{"compound": "LiSc₂O₃", "space_group": "Cmmm", "method": "r2SCAN", "calculated bandgap [eV]": 0.00}
{"compound": "BaBeAlI7", "space_group": "P1", "method": "HSE06", "calculated bandgap [eV]": 3.97}